Simulation summary

Aurivillius-phase strontium bismuth tantalate (Cmc2₁, No. 36), Bi-site Na
functional: HSE
remark: this charge state isn't settled
d_min(Na–O), q = +3: 2.25 Å
displacement of Na from the lattice site in charge state +3: 1.09 Å
d_min(Na–O), q = +1: 2.29 Å
displacement of Na from the lattice site in charge state +1: 0.77 Å
d_min(Na–O), q = -2: 2.33 Å
displacement of Na from the lattice site in charge state -2: 0.04 Å